Simulation summary

We ran mBEEF on neutral V(W) in TiWB2 (Amm2, orthorhombic) (28-atom simulation cell, with respect to the elemental phases) (remark: doubtful: it includes the strain energy of another functional's geometry) and found that its formation energy is 4.01 eV.
We ran DFT (LDA) on neutral V(W) in NbW2MoB4 (Amm2, orthorhombic) (24-atom simulation cell, with respect to the elemental phases) (remark: doubtful: it includes the strain energy of another functional's geometry) and found that its formation energy is 2.68 eV.
When neutral V(Te) (site 2 of 3) in Cd2HgTe3 (P-4m2, tetragonal) (24-atom simulation cell, with respect to the elemental phases) is calculated with DFT-PBEsol, the formation energy is 1.60 eV.
When neutral Al(Au) (9-fold site) in Sr2Au2Al (C2/m, monoclinic) (30-atom simulation cell, with respect to the elemental phases) is calculated with mBEEF (remark: doubtful: it includes the strain energy of another functional's geometry), the formation energy is 1.29 eV.
When neutral V(Pd) (site 1 of 4) in Pd5Bi2 (P-1, triclinic) (28-atom cell, Bi-rich growth conditions) is calculated with DFT-PBEsol, the formation energy is 0.35 eV.
When neutral V(W) (site 2 of 3) in W3Si5C8 (Cm, monoclinic) (32-atom simulation cell, with respect to the elemental phases) is calculated with DFT-HSE06 (remark: doubtful: it includes the strain energy of another functional's geometry), the formation energy is 2.28 eV.
When neutral V(Mg) in Mg2ZrO4 (C2/m, monoclinic) (42-atom simulation cell, with respect to the elemental phases) is calculated with WC (remark: doubtful: it includes the strain energy of another functional's geometry), the formation energy is 8.68 eV.
We ran DFT-HSE06 on neutral V(N) in Ti3NbN (Pm-3m, cubic) (35-atom simulation cell, with respect to the elemental phases) (remark: doubtful: it includes the strain energy of another functional's geometry) and found that its formation energy is 4.48 eV.
When neutral Ni(Hf) in HfRuNiSi2 (I-4m2, tetragonal) (25-atom simulation cell, with respect to the elemental phases) is calculated with DFT (LDA) (remark: doubtful: it includes the strain energy of another functional's geometry), the formation energy is 3.09 eV.
We ran SevenNet-0 (machine-learned potential) on neutral V(Ga) (8-fold site) in Mg2Ga5 (I4/mmm, tetragonal) (28-atom cell, Mg-rich growth conditions) and found that its formation energy is 0.48 eV.
When neutral V(Zn) (site 3 of 6) in Zn6SeTe5 (Cm, monoclinic) (36-atom simulation cell, with respect to the elemental phases) is calculated with DFT-HSE06 (remark: doubtful: it includes the strain energy of another functional's geometry), the formation energy is 3.30 eV.
When a neutral Cu vacancy (site 3 of 7) in Cu14ZnGe (Amm2) (48-atom cell, from the pure elements) is calculated with DFT (LDA) (remark: doubtful: it includes the strain energy of another functional's geometry), the formation energy is 1.77 eV.
We ran DFT-HSE06 on neutral V(S) (site 2 of 8) in Mg2HgZn5S8 (P3m1, trigonal) (64-atom simulation cell, with respect to the elemental phases) (remark: doubtful: it includes the strain energy of another functional's geometry) and found that its formation energy is 2.36 eV.
When neutral Zn(i) in Zn3STe2 (C222, orthorhombic) (24-atom simulation cell, with respect to the elemental phases) is calculated with PET-OMat-S (machine-learned potential), the formation energy is 1.67 eV.
We ran SevenNet-0+D3(BJ) (machine-learned potential) on a neutral Bi-on-Sb antisite (next to 3 Se and 3 Te) in Bi4Sb2Se3Te6 (P3m1) (60-atom cell, from the pure elements) and found that its formation energy is -0.33 eV.
When neutral Te(Sc) (13-fold site) in Sc6CoTe2 (P-62m, hexagonal) (27-atom simulation cell, with respect to the elemental phases) is calculated with DFT-PBEsol, the formation energy is -0.01 eV.
When a neutral Tl vacancy in TlPdF3 (Pm-3m) (40-atom cell, from the pure elements) is calculated with DFT-r2SCAN, the formation energy is 1.80 eV.
When a neutral Ga vacancy in Zr2GaN (P63/mmc) (32-atom cell, from the pure elements) is calculated with DFT-r2SCAN (remark: doubtful), the formation energy is 2.71 eV.
When neutral V(Zr) in Sr2ZrAlO6 (Fm-3m, cubic) (40-atom simulation cell, with respect to the elemental phases) is calculated with DFT-r2SCAN, the formation energy is 18.09 eV.
When neutral V(Ir) in IrAg2Zn5 (C2/m, monoclinic) (32-atom simulation cell, with respect to the elemental phases) is calculated with PET-OMat-S (machine-learned potential), the formation energy is 1.05 eV.
When neutral V(S) (site 1 of 3) in Pb4Sn2S3Se3 (Pmm2, orthorhombic) (24-atom simulation cell, with respect to the elemental phases) is calculated with DFT-PBEsol, the formation energy is 2.12 eV.
We ran N12 on neutral V(Sn) (site 2 of 2) in Sn4GeTe5 (C2/m, monoclinic) (30-atom simulation cell, with respect to the elemental phases) (remark: doubtful: it includes the strain energy of another functional's geometry) and found that its formation energy is 0.44 eV.
We ran DFT-PBEsol on neutral Li(i) in GeSi3 (P31m, trigonal) (72-atom cell, Si-rich growth conditions) and found that its formation energy is 0.01 eV.
We ran DFT-r2SCAN on neutral V(O) (site 3 of 3) in Pb2HfNbO6 (I4mm, tetragonal) (30-atom simulation cell, with respect to the elemental phases) and found that its formation energy is 5.02 eV.
When neutral Mg(i) in Na2MgZrSe4 (P2/m, monoclinic) (32-atom simulation cell, with respect to the elemental phases) is calculated with DFT-PBEsol, the formation energy is 0.71 eV.
We ran DFT-PBEsol on a neutral Sc-on-As antisite in Sc2SnAs (R-3m) (28-atom cell, from the pure elements) and found that its formation energy is 5.52 eV.
We ran PET-MAD-S 1.6 (machine-learned potential) on neutral Zn(In) in YZnIn2 (P4/mmm, tetragonal) (32-atom simulation cell, with respect to the elemental phases) and found that its formation energy is 0.40 eV.
When neutral V(Ga) (next to 4 P) in In2Ga2P3As (Amm2, orthorhombic) (32-atom simulation cell, with respect to the elemental phases) is calculated with DFT-PBEsol, the formation energy is 4.14 eV.
We ran mBEEF on neutral V(W) in NbWTe4 (P-3m1, trigonal) (48-atom simulation cell, with respect to the elemental phases) (remark: doubtful: it includes the strain energy of another functional's geometry) and found that its formation energy is 2.48 eV.
We ran DFT-HSE06 on a neutral Al-on-Ti antisite in Ti2Al5 (P-1) (28-atom cell, Al-rich) (remark: doubtful: it includes the strain energy of another functional's geometry) and found that its formation energy is -0.49 eV.
We ran r²SCAN+rVV10 on neutral V(Co) in CoNi3Cu4 (Cmm2, orthorhombic) (32-atom simulation cell, with respect to the elemental phases) and found that its formation energy is 1.04 eV.
We ran SG4 on neutral V(Si) (site 6 of 9) in Sn5Ge2Si9 (P1, triclinic) (32-atom simulation cell, with respect to the elemental phases) (remark: doubtful: it includes the strain energy of another functional's geometry) and found that its formation energy is 1.53 eV.